First-principles data

We ran DD-RSH-CAM on Bi on Al's site in wurtzite AlN (remark: a charge may not be stable) and found that its lowest stable charge is -4 e.

We ran DD-RSH-CAM on Mg on Si's site in zinc-blende GeSi (F-43m) (remark: a charge may not be stable) and found that its lowest stable charge is -2 e.

We ran DD-RSH-CAM on a C_i center in As2Se3 (C2/m) (remark: a lower state may be missing; this method missed its lab check) and found that its lowest stable charge is -2 e.

We ran HSE06 on a N_F center in CaF2 (Fm-3m) (remark: a further charge may be stable) and found that its lowest stable charge is -2 e.

When Y on Mo's site in 3R-MoS2 (R3m) is calculated with DD-RSH-CAM (remark: a charge may not be stable; this method missed its lab check), the lowest stable charge is -3 e.

We ran DD-RSH-CAM on a Ru_Ge center in hexagonal GeO2 and found that its lowest stable charge is -3 e.

When a Mg_i center in alpha-AlF3 (R-3c) is calculated with HSE06 (remark: a further charge may be stable; a lower state may be missing; the guest may have taken a host atom's site; this method missed its lab check), the lowest stable charge is 0.00 e.

We ran DD-RSH-CAM on a Si_Se center in 2H-MoSe2 (remark: a further charge may be stable; a charge may not be stable) and found that its lowest stable charge is -1 e.

We ran r2SCAN with HSE06 band edges on interstitial Cr in tetragonal PbTiO3 (P4mm) (remark: a lower state may be missing; a further charge may be stable) and found that its lowest stable charge is 0.00 e.

We ran HSE06 on a F_i center in anatase TiO2 (remark: a lower state may be missing; this method missed its lab check) and found that its lowest stable charge is -1 e.

When interstitial C in In3AlAs4 (P-43m) (an ordered alloy) is calculated with r2SCAN+rVV10 with HSE06 band edges (remark: a lower state may be missing), the lowest stable charge is 0.00 e.

When a Cr_W center in 2H-WSe2 (P63/mmc) is calculated with r2SCAN+rVV10 with HSE06 band edges (remark: this method missed its lab check), the lowest stable charge is -1 e.

When a Co_Ti center in cubic SrTiO3 (Pm-3m) is calculated with r2SCAN with HSE06 band edges (remark: a charge may not be stable; this method missed its lab check), the lowest stable charge is -3 e.

We ran HSE06 on a Ni_i center in α-GeSe (remark: a lower state may be missing; a further charge may be stable; this method missed its lab check) and found that its lowest stable charge is 0.00 e.

We ran HSE06 on a Na_Si center in Si (remark: a charge may not be stable) and found that its lowest stable charge is -2 e.

When a Rh_La center in A-type La2O3 is calculated with DD-RSH-CAM (remark: a further charge may be stable), the lowest stable charge is -4 e.

When a Ga_Zr center in t-ZrO2 is calculated with r2SCAN with HSE06 band edges (remark: a charge may not be stable; this method missed its lab check), the lowest stable charge is -3 e.

When a Sb_Ga center in ordered Ga0.125Al0.875N (Cm) (an ordered alloy) is calculated with r2SCAN with HSE06 band edges (remark: a charge may not be stable), the lowest stable charge is -2 e.

We ran HSE06 on a C_Al center in ordered Sc0.125Al0.875N (Cm) (an ordered alloy, on the 2a site with 4 N neighbours at a mean 1.91 Å) (remark: a charge may not be stable; this method missed its lab check) and found that its lowest stable charge is -3 e.

When an I_S center in 2H-WS2 is calculated with DD-RSH-CAM (remark: a charge may not be stable; this method missed its lab check), the lowest stable charge is -1 e.

When interstitial Co in bixbyite In2O3 (Ia-3) is calculated with r2SCAN with HSE06 band edges (remark: a lower state may be missing; a further charge may be stable), the lowest stable charge is 0.00 e.

When interstitial Au in cubic Y2O3 (Ia-3) is calculated with HSE06 (remark: a lower state may be missing; the carriers may be the host's own; the guest may have taken a host atom's site; a further charge may be stable; this method missed its lab check), the lowest stable charge is -1 e.

We ran r2SCAN with HSE06 band edges on a P_O center in sinoite (Si2ON2) (remark: this method missed its lab check) and found that its lowest stable charge is -1 e.

When a Re_Al center in sapphire (Al2O3) is calculated with r2SCAN with HSE06 band edges, the lowest stable charge is -2 e.

When a Pt_Zn center in ZnO is calculated with r2SCAN with HSE06 band edges, the lowest stable charge is -1 e.

When a Cl_O center in Dy2O3 (Ia-3) is calculated with HSE06 (remark: a lower state may be missing; a charge may not be stable; a further charge may be stable; this method missed its lab check), the lowest stable charge is -1 e.

We ran DD-RSH-CAM on a Sn_As center in InAs (remark: a charge may not be stable; this method missed its lab check) and found that its lowest stable charge is -1 e.

When a Cl_Sb center in GaSb is calculated with DD-RSH-CAM (remark: a charge may not be stable), the lowest stable charge is -2 e.

We ran HSE06 on a F_i center in Si2CN4 (Aea2) (remark: a lower state may be missing; this method missed its lab check) and found that its lowest stable charge is -1 e.

When a Gd_Si center in ZrSiO4 (I41/amd) is calculated with DD-RSH-CAM (remark: this method missed its lab check), the lowest stable charge is -1 e.

When a Cr_i center in ZnInGaO4 (R3m) is calculated with r2SCAN with HSE06 band edges (remark: a lower state may be missing; a further charge may be stable), the lowest stable charge is 2 e.

When a Li_Ge center in ordered Ge0.25Si0.75 (P-4m2) (an ordered alloy) is calculated with HSE06 (remark: a charge may not be stable; this method missed its lab check), the lowest stable charge is -2 e.